Au₄Cu₅Sn₃ (P3m1) by DFT-PBE → atomic volume 17.1 Å3/atom
ordered Ga₀.₈Al₀.₂P (Imm2), biaxially strained by -1% in the (010) plane by GFN1-xTB (tight binding) → atomic volume 22.0 Å3/atom